First-principles data

We ran r²SCAN+rVV10 on a-Ge0.34Sb0.12Te0.54 (remark: a learned potential made the glass; this method failed its lab check; its conductivities tend to be low) and found that its Allen–Feldman κ at 600 K is 0.163 W/(m K).
We ran r²SCAN+rVV10 on (In$_{2}$O$_{3}$)$_{0.299}$(Ga$_{2}$O$_{3}$)$_{0.194}$(SnO$_{2}$)$_{0.343}$(ZnO)$_{0.164}$ glass (remark: a learned potential made the glass; this method failed its lab check; its conductivities tend to be low) and found that its Allen–Feldman κ at 600 K is 0.924 W/(m K).
When a-Ba0.3Si0.3Zr0.22La0.18O1.61 is calculated with r²SCAN+rVV10 (remark: a learned potential made the glass; this method failed its lab check; its conductivities tend to be low), the Allen–Feldman κ at 100 K is 0.322 W/(m K), the Allen–Feldman κ at 150 K is 0.409 W/(m K), the Allen–Feldman κ at 200 K is 0.468 W/(m K), the Allen–Feldman κ at 250 K is 0.509 W/(m K), the Allen–Feldman κ at 400 K is 0.575 W/(m K) and the Allen–Feldman κ at 500 K is 0.597 W/(m K).
When a-Zn0.8Ge0.2O1.2 is calculated with r²SCAN+rVV10 (remark: a learned potential made the glass; this method failed its lab check; its conductivities tend to be low), the Allen–Feldman κ at 100 K is 0.445 W/(m K), the Allen–Feldman κ at 150 K is 0.554 W/(m K), the Allen–Feldman κ at 200 K is 0.623 W/(m K), the Allen–Feldman κ at 250 K is 0.668 W/(m K), the Allen–Feldman κ at 400 K is 0.737 W/(m K) and the Allen–Feldman κ at 500 K is 0.758 W/(m K).
We ran r²SCAN+rVV10 on a-Ge0.06Te0.2Se0.74 (remark: a learned potential made the glass; this method failed its lab check; its conductivities tend to be low) and found that its Allen–Feldman κ at 100 K is 0.129 W/(m K), its Allen–Feldman κ at 150 K is 0.134 W/(m K), its Allen–Feldman κ at 200 K is 0.136 W/(m K), its Allen–Feldman κ at 250 K is 0.137 W/(m K), its Allen–Feldman κ at 400 K is 0.138 W/(m K) and its Allen–Feldman κ at 500 K is 0.138 W/(m K).
We ran r²SCAN+rVV10 on a-Ag0.15As0.15Sb0.2Se0.5 (remark: a learned potential made the glass; this method failed its lab check; its conductivities tend to be low) and found that its Allen–Feldman κ at 100 K is 0.159 W/(m K), its Allen–Feldman κ at 150 K is 0.168 W/(m K), its Allen–Feldman κ at 200 K is 0.172 W/(m K), its Allen–Feldman κ at 250 K is 0.174 W/(m K), its Allen–Feldman κ at 400 K is 0.176 W/(m K) and its Allen–Feldman κ at 500 K is 0.176 W/(m K).
We ran r²SCAN+rVV10 on a-Ge0.1As0.17Se0.73 (remark: a learned potential made the glass; this method failed its lab check; its conductivities tend to be low) and found that its Allen–Feldman κ at 100 K is 0.130 W/(m K), its Allen–Feldman κ at 150 K is 0.137 W/(m K), its Allen–Feldman κ at 200 K is 0.141 W/(m K), its Allen–Feldman κ at 250 K is 0.142 W/(m K), its Allen–Feldman κ at 400 K is 0.144 W/(m K) and its Allen–Feldman κ at 500 K is 0.145 W/(m K).
We ran r²SCAN+rVV10 on a-C-H-Si (33 at.% H and 29 at.% Si, balance C, ρ = 2.379 g/cm³) (remark: a learned potential made the glass; this method failed its lab check; its conductivities tend to be low) and found that its Allen–Feldman κ at 600 K is 1.24 W/(m K).
When a-HfSiOxNy (Hf:Si = 71:29, O:N = 57:43) is calculated with r²SCAN+rVV10 (remark: a learned potential made the glass; this method failed its lab check; its conductivities tend to be low), the Allen–Feldman κ at 600 K is 0.862 W/(m K).
We ran r²SCAN+rVV10 on amorphous Si90Al10 oxynitride with 90% N (remark: a learned potential made the glass; this method failed its lab check; its conductivities tend to be low) and found that its Allen–Feldman κ at 100 K is 0.502 W/(m K), its Allen–Feldman κ at 150 K is 0.824 W/(m K), its Allen–Feldman κ at 200 K is 1.08 W/(m K), its Allen–Feldman κ at 250 K is 1.27 W/(m K), its Allen–Feldman κ at 400 K is 1.61 W/(m K) and its Allen–Feldman κ at 500 K is 1.73 W/(m K).
When a-B–N (70 at.% B and 30 at.% N, ρ = 3.190 g/cm³) is calculated with r²SCAN+rVV10 (remark: a learned potential made the glass; the glass is under strong stress; this method failed its lab check; its conductivities tend to be low), the Allen–Feldman κ at 100 K is 0.495 W/(m K), the Allen–Feldman κ at 150 K is 0.980 W/(m K), the Allen–Feldman κ at 200 K is 1.47 W/(m K), the Allen–Feldman κ at 250 K is 1.90 W/(m K), the Allen–Feldman κ at 400 K is 2.79 W/(m K) and the Allen–Feldman κ at 500 K is 3.12 W/(m K).
When a-Si-H (5 at.% H, balance Si, ρ = 2.381 g/cm³) is calculated with r²SCAN+rVV10 (remark: a learned potential made the glass; this method failed its lab check; its conductivities tend to be low), the Allen–Feldman κ at 600 K is 0.836 W/(m K).
We ran r²SCAN+rVV10 on a-Ti0.61Ge0.22Nb0.17O2.085 (remark: a learned potential made the glass; this method failed its lab check; its conductivities tend to be low) and found that its Allen–Feldman κ at 100 K is 0.462 W/(m K), its Allen–Feldman κ at 150 K is 0.651 W/(m K), its Allen–Feldman κ at 200 K is 0.787 W/(m K), its Allen–Feldman κ at 250 K is 0.886 W/(m K), its Allen–Feldman κ at 400 K is 1.05 W/(m K) and its Allen–Feldman κ at 500 K is 1.11 W/(m K).
We ran r²SCAN+rVV10 on a-Nb0.26Pb0.16Te0.58O1.97 (remark: a learned potential made the glass; this method failed its lab check; its conductivities tend to be low) and found that its Allen–Feldman κ at 600 K is 0.600 W/(m K).
When a-Si0.91O0.09 (ρ = 2.122 g/cm³) is calculated with r²SCAN+rVV10 (remark: a learned potential made the glass; this method failed its lab check; its conductivities tend to be low), the Allen–Feldman κ at 100 K is 0.415 W/(m K), the Allen–Feldman κ at 150 K is 0.542 W/(m K), the Allen–Feldman κ at 200 K is 0.612 W/(m K), the Allen–Feldman κ at 250 K is 0.652 W/(m K), the Allen–Feldman κ at 400 K is 0.704 W/(m K) and the Allen–Feldman κ at 500 K is 0.718 W/(m K).
When a-Zr0.9La0.1O1.95 is calculated with r²SCAN+rVV10 (remark: a learned potential made the glass; this method failed its lab check; its conductivities tend to be low), the Allen–Feldman κ at 600 K is 1.17 W/(m K).
We ran r²SCAN+rVV10 on a-Si–B–C (62 at.% Si, 30 at.% B and 8 at.% C, ρ = 2.505 g/cm³) (remark: a learned potential made the glass; this method failed its lab check; its conductivities tend to be low) and found that its Allen–Feldman κ at 100 K is 0.429 W/(m K), its Allen–Feldman κ at 150 K is 0.595 W/(m K), its Allen–Feldman κ at 200 K is 0.695 W/(m K), its Allen–Feldman κ at 250 K is 0.757 W/(m K), its Allen–Feldman κ at 400 K is 0.841 W/(m K) and its Allen–Feldman κ at 500 K is 0.864 W/(m K).
We ran r²SCAN+rVV10 on a-Sb0.16Te0.76Se0.08 (remark: a learned potential made the glass; this method failed its lab check; its conductivities tend to be low) and found that its Allen–Feldman κ at 100 K is 0.149 W/(m K), its Allen–Feldman κ at 150 K is 0.155 W/(m K), its Allen–Feldman κ at 200 K is 0.157 W/(m K), its Allen–Feldman κ at 250 K is 0.158 W/(m K), its Allen–Feldman κ at 400 K is 0.159 W/(m K) and its Allen–Feldman κ at 500 K is 0.159 W/(m K).
We ran r²SCAN+rVV10 on a-La0.56Al0.33Zr0.11O1.555 (remark: a learned potential made the glass; this method failed its lab check; its conductivities tend to be low) and found that its Allen–Feldman κ at 600 K is 0.877 W/(m K).
We ran r²SCAN+rVV10 on amorphous Zr53Hf40La7 oxynitride with 50% N (remark: a learned potential made the glass; this method failed its lab check; its conductivities tend to be low) and found that its Allen–Feldman κ at 600 K is 1.00 W/(m K).
We ran r²SCAN+rVV10 on a-Ge0.2Sb0.05Te0.27S0.48 (remark: a learned potential made the glass; this method failed its lab check; its conductivities tend to be low) and found that its Allen–Feldman κ at 600 K is 0.144 W/(m K).
When a-Hf0.57Al0.31Ti0.06Zr0.06O1.845 is calculated with r²SCAN+rVV10 (remark: a learned potential made the glass; this method failed its lab check; its conductivities tend to be low), the Allen–Feldman κ at 600 K is 1.05 W/(m K).
When a-C (ρ = 3.4 g/cm³) is calculated with r²SCAN+rVV10 (remark: a learned potential made the glass; the glass is under strong stress; this method failed its lab check; its conductivities tend to be low), the Allen–Feldman κ at 600 K is 4.52 W/(m K).
When a-SiLaZrOxNy (Si:La:Zr = 51:30:19, O:N = 65:35) is calculated with r²SCAN+rVV10 (remark: a learned potential made the glass; this method failed its lab check; its conductivities tend to be low), the Allen–Feldman κ at 100 K is 0.368 W/(m K), the Allen–Feldman κ at 150 K is 0.505 W/(m K), the Allen–Feldman κ at 200 K is 0.603 W/(m K), the Allen–Feldman κ at 250 K is 0.674 W/(m K), the Allen–Feldman κ at 400 K is 0.794 W/(m K) and the Allen–Feldman κ at 500 K is 0.835 W/(m K).
When amorphous silicon-nitrogen (90 at.% Si and 10 at.% N, ρ = 2.528 g/cm³) is calculated with r²SCAN+rVV10 (remark: a learned potential made the glass; this method failed its lab check; its conductivities tend to be low), the Allen–Feldman κ at 100 K is 0.436 W/(m K), the Allen–Feldman κ at 150 K is 0.585 W/(m K), the Allen–Feldman κ at 200 K is 0.673 W/(m K), the Allen–Feldman κ at 250 K is 0.726 W/(m K), the Allen–Feldman κ at 400 K is 0.797 W/(m K) and the Allen–Feldman κ at 500 K is 0.815 W/(m K).
We ran r²SCAN+rVV10 on a-Hf0.54Y0.24Al0.11Ti0.11O1.825 (remark: a learned potential made the glass; this method failed its lab check; its conductivities tend to be low) and found that its Allen–Feldman κ at 100 K is 0.409 W/(m K), its Allen–Feldman κ at 150 K is 0.574 W/(m K), its Allen–Feldman κ at 200 K is 0.697 W/(m K), its Allen–Feldman κ at 250 K is 0.787 W/(m K), its Allen–Feldman κ at 400 K is 0.931 W/(m K) and its Allen–Feldman κ at 500 K is 0.976 W/(m K).
When a-As–Sb–Te (50 at.% As, 20 at.% Sb and 30 at.% Te) is calculated with r²SCAN+rVV10 (remark: a learned potential made the glass; this method failed its lab check; its conductivities tend to be low), the Allen–Feldman κ at 600 K is 0.159 W/(m K).
We ran r²SCAN+rVV10 on a-Si0.71P0.18Ca0.11O1.98 (remark: a learned potential made the glass; this method failed its lab check; its conductivities tend to be low) and found that its Allen–Feldman κ at 100 K is 0.423 W/(m K), its Allen–Feldman κ at 150 K is 0.574 W/(m K), its Allen–Feldman κ at 200 K is 0.678 W/(m K), its Allen–Feldman κ at 250 K is 0.753 W/(m K), its Allen–Feldman κ at 400 K is 0.888 W/(m K) and its Allen–Feldman κ at 500 K is 0.939 W/(m K).
When a-In0.08Ga0.05Te0.87 is calculated with r²SCAN+rVV10 (remark: a learned potential made the glass; this method failed its lab check; its conductivities tend to be low), the Allen–Feldman κ at 100 K is 0.125 W/(m K), the Allen–Feldman κ at 150 K is 0.129 W/(m K), the Allen–Feldman κ at 200 K is 0.131 W/(m K), the Allen–Feldman κ at 250 K is 0.132 W/(m K), the Allen–Feldman κ at 400 K is 0.132 W/(m K) and the Allen–Feldman κ at 500 K is 0.133 W/(m K).
When a-Ga–In–Te (30 at.% Ga, 10 at.% In and 60 at.% Te) is calculated with r²SCAN+rVV10 (remark: a learned potential made the glass; this method failed its lab check; its conductivities tend to be low), the Allen–Feldman κ at 600 K is 0.151 W/(m K).
When a-Si0.61La0.39O1.805 is calculated with r²SCAN+rVV10 (remark: a learned potential made the glass; this method failed its lab check; its conductivities tend to be low), the Allen–Feldman κ at 100 K is 0.360 W/(m K), the Allen–Feldman κ at 150 K is 0.473 W/(m K), the Allen–Feldman κ at 200 K is 0.550 W/(m K), the Allen–Feldman κ at 250 K is 0.604 W/(m K), the Allen–Feldman κ at 400 K is 0.699 W/(m K) and the Allen–Feldman κ at 500 K is 0.733 W/(m K).
We ran r²SCAN+rVV10 on a-SiO2–CaO–Na2O–MgO (70.5 mol% SiO2, 10.4 mol% CaO, 13.2 mol% Na2O, 5.9 mol% MgO) (remark: a learned potential made the glass; this method failed its lab check; its conductivities tend to be low) and found that its Allen–Feldman κ at 100 K is 0.443 W/(m K), its Allen–Feldman κ at 150 K is 0.595 W/(m K), its Allen–Feldman κ at 200 K is 0.696 W/(m K), its Allen–Feldman κ at 250 K is 0.766 W/(m K), its Allen–Feldman κ at 400 K is 0.889 W/(m K) and its Allen–Feldman κ at 500 K is 0.934 W/(m K).